[DFT-HSE06] β-silicon nitride, Oᵢ (remark: the host may rearrange around O_i(-2)): metastable (-1/-2) defect level above the top of the valence band = 2.41 eV, metastable (-1/-2) defect level below the bottom of the conduction band = 3.36 eV
[DFT-HSE06] MgO (magnesium oxide), (F_O–N_O) defect complex (remark: F_O–N_O(+4) may not be converged): metastable (+4/+3) defect level above the top of the valence band = 0.22 eV, metastable (+4/+3) defect level below the bottom of the conduction band = 6.32 eV
[DFT-HSE06] monoclinic hafnia (No. 14), (Lu_Hf–Cuᵢ) defect complex: metastable (0/-1) defect level above the top of the valence band = 5.16 eV, metastable (0/-1) defect level below the bottom of the conduction band = 0.53 eV, metastable (-1/-2) defect level above the top of the valence band = 4.89 eV, metastable (-1/-2) defect level below the bottom of the conduction band = 0.80 eV
[DFT-HSE06] CuAu-I ordered InGaAs2 (P-4m2), Si on In's site next to a vacancy of As, an ordered alloy: metastable (+2/+1) defect level above the top of the valence band = 0.56 eV, metastable (+2/+1) defect level below the bottom of the conduction band = 0.07 eV